Simulation summary

With DFT-LDA, we obtain for Cu3Au-type InSc3 an average DOS within approximately ±0.2 eV of the Fermi level of 1.754 states/eV per atom and a mean Fermi velocity ⟨vF⟩ of 1.792 10⁵ m/s.

With PBE+D3, we obtain for CdO in Fm-3m (remark: doubtful) an average DOS within approximately ±0.2 eV of the Fermi level of 0.048 states/eV per atom.

With GGA-PBE, we obtain for the (110) Ti2GeSi3 surface in C222_1 (slab thickness = 11.9 Å) an average DOS within approximately ±0.2 eV of the Fermi level of 0.568 states/eV per atom.

Calculations on the (110) face of W (wolfram) (slab thickness = 4.5 Å) with WC yield an average DOS within approximately ±0.2 eV of the Fermi level of 0.962 states/eV per atom.

With DFT-LDA, we obtain for a two-dimensional structure of NbHfS4 in P2/m (2 ML) (remark: doubtful) an average DOS within approximately ±0.2 eV of the Fermi level of 0.410 states/eV per atom.

With GGA-PBEsol, we obtain for the (111) L12 PtFe3 surface in Pm-3m (slab thickness = 4.2 Å) an average DOS within approximately ±0.2 eV of the Fermi level of 1.192 states/eV per atom, a spin polarization near EF of -73.82 % and a largest single-site spin moment (m_max) of 2.796 μ_B.

With vdW-DF-C09, we obtain for a (100) slab of VO2 (vanadium(IV) oxide) (slab thickness of about 11 Å) an average DOS within approximately ±0.2 eV of the Fermi level of 0.468 states/eV per atom, a spin polarization near EF of 84.33 % and a largest single-site spin moment (m_max) of 1.234 μ_B.

Calculations on the (10-10) vanadium aluminium carbide MAX phase surface in P6_3/mmc (slab thickness = 5.0 Å) with r²SCAN (remark: doubtful) yield an average DOS within approximately ±0.2 eV of the Fermi level of 0.590 states/eV per atom.

Calculations on a (100) slab of BiAs (bismuth arsenide) (slab thickness of about 11 Å) with GGA-PBEsol yield an average DOS within approximately ±0.2 eV of the Fermi level of 0.149 states/eV per atom.

Calculations on the (11-20) NiTeSe surface in P3m1 (slab thickness = 5.6 Å) with GGA-PBEsol yield an average DOS within approximately ±0.2 eV of the Fermi level of 0.697 states/eV per atom.

Calculations on the (11-20) surface of Nb2CO in P-6m2 (7.5 Å film) with DFT-LDA yield an average DOS within approximately ±0.2 eV of the Fermi level of 0.650 states/eV per atom.

With GGA-PBE, we obtain for the (100) VTiO4 surface in I-4m2 (slab thickness = 3.8 Å) an average DOS within approximately ±0.2 eV of the Fermi level of 0.539 states/eV per atom, a spin polarization near EF of 84.29 % and a largest single-site spin moment (m_max) of 0.585 μ_B.

With revPBE, we obtain for the (100) VZrP surface in Pnma (slab thickness = 6.6 Å) an average DOS within approximately ±0.2 eV of the Fermi level of 0.757 states/eV per atom.

With r²SCAN, we obtain for a (10-10) film of PdTe2 (about 10 Å thick, with Se for the outermost Te) an average DOS within approximately ±0.2 eV of the Fermi level of 0.373 states/eV per atom.

Calculations on a (110) slab of V (vanadium metal) (≈11 Å thick, V → W substitution at the outermost V sites) with DFT-LDA yield an average DOS within approximately ±0.2 eV of the Fermi level of 1.086 states/eV per atom.

Calculations on the (11-20) surface of TiP in P63/mmc (5.2 Å film) with DFT-LDA yield an average DOS within approximately ±0.2 eV of the Fermi level of 0.616 states/eV per atom.